DFT results

HSE06+D3 run on AgCuP2N4 (I-4) finished: calculated smallest valence-to-conduction band separation at the same k-point = 4.17 eV, calculated band-gap energy (incl. SOC) = 3.63 eV, crystallographic density Dx = 5.96 g/cm^3, energy above the convex hull of competing phases = 88 meV/atom